Computed values

Formula  Symmetry  Case  Theory  Remark  Result
barium hexafluoroantimonate  P-1  interstitial H (H_i)  r2SCAN+rVV10 with HSE06 band edges  -  unpaired electron number in the q = +1 state 0.00; unpaired electron number in the q = 0 state 1; unpaired electron number in the q = -1 state 0.00
ordered In0.5Al0.5Sb  R3m  substitutional Mn impurity at the In site (Mn_In)  r2SCAN+rVV10 with HSE06 band edges  further charges may be stable  unpaired electron number in the q = -1 state 5
Zn3TeSe2  Cc  Te on the Zn site (Te_Zn), site 4a at 0.03 0.41 0.02  r2SCAN+rVV10 with HSE06 band edges  -  unpaired electron number in the q = +2 state 0.00; unpaired electron number in the q = +1 state 1; unpaired electron number in the q = 0 state 0.00; unpaired electron number in the q = -1 state 1; unpaired electron number in the q = -2 state 0.00
Rh2O3  Pbcn  interstitial Rh  r2SCAN with HSE06 band edges  further charges may be stable  unpaired electron number in the q = +3 state 0.00; unpaired electron number in the q = +1 state 2; unpaired electron number in the q = 0 state 3
strontium hexafluorozirconate  Cmme  substitutional S impurity at the F site (S_F), site 8m at 0 0.08 0.15  r2SCAN with HSE06 band edges  further charges may be stable  unpaired electron number in the q = +3 state 0.00; unpaired electron number in the q = +1 state 0.00; unpaired electron number in the q = 0 state 1; unpaired electron number in the q = -1 state 0.00
SrSiN2  P21/c  N on the Si site (N_Si)  r2SCAN with HSE06 band edges  -  unpaired electron number in the q = +1 state 0.00; unpaired electron number in the q = 0 state 1; unpaired electron number in the q = -1 state 0.00
ordered BeTe0.6Se0.4  I-4m2  substitutional Sb impurity at the Te site (Sb_Te), site 2c at 0 0.5 0.25  r2SCAN with HSE06 band edges  further charges may be stable  unpaired electron number in the q = 0 state 1; unpaired electron number in the q = -1 state 0.00
ordered ZnSn0.5Si0.5P2  I-4  substitutional vanadium impurity at the Sn site  r2SCAN with HSE06 band edges  -  unpaired electron number in the q = +1 state 0.00; unpaired electron number in the q = 0 state 1; unpaired electron number in the q = -1 state 2
defect chalcopyrite ZnGa2S4  I-4  S on Ga's site, site 2c at 0 0.5 0.25  r2SCAN with HSE06 band edges  further charges may be stable  unpaired electron number in the q = -3 state 0.00
ordered Mg0.8Cd0.2S  I-4m2  Cd on the S site (Cd_S), site 4f at 0 0.5 0.05  r2SCAN with HSE06 band edges  -  unpaired electron number in the q = +3 state 1; unpaired electron number in the q = +2 state 0.00; unpaired electron number in the q = +1 state 1; unpaired electron number in the q = 0 state 0.00; unpaired electron number in the q = -1 state 1
Ba2PtZrO6  Fm-3m  substitutional Cr impurity at the Zr site (Cr_Zr)  r2SCAN with HSE06 band edges  further charges may be stable  unpaired electron number in the q = +2 state 0.00; unpaired electron number in the q = +1 state 1; unpaired electron number in the q = 0 state 2; unpaired electron number in the q = -1 state 3
SnB2O3F2  P31m  Sn vacancy (V_Sn)  r2SCAN+rVV10 with HSE06 band edges  further charges may be stable  unpaired electron number in the q = -1 state 1; unpaired electron number in the q = -2 state 0.00
silicon diselenide  I-42d  substitutional Al impurity at the Si site (Al_Si)  r2SCAN+rVV10 with HSE06 band edges  further charges may be stable  unpaired electron number in the q = 0 state 1; unpaired electron number in the q = -1 state 0.00
ErMoO4Cl  C2/m  substitutional S impurity at the Cl site (S_Cl)  r2SCAN with HSE06 band edges  -  unpaired electron number in the q = +3 state 0.00; unpaired electron number in the q = +2 state 1; unpaired electron number in the q = +1 state 0.00; unpaired electron number in the q = 0 state 1; unpaired electron number in the q = -1 state 0.00
M-yttrium tantalate  C2/c  substitutional Co impurity at the Ta site (Co_Ta)  r2SCAN with HSE06 band edges  -  unpaired electron number in the q = +3 state 5; unpaired electron number in the q = +1 state 3; unpaired electron number in the q = 0 state 4; unpaired electron number in the q = -1 state 5; unpaired electron number in the q = -2 state 4; unpaired electron number in the q = -3 state 3
V2O3(SeO3)2  P21/c  substitutional Cl impurity at the O site (Cl_O), site 4e at 0.06 0.54 0.84  r2SCAN+rVV10 with HSE06 band edges  further charges may be stable  unpaired electron number in the q = +1 state 0.00; unpaired electron number in the q = 0 state 1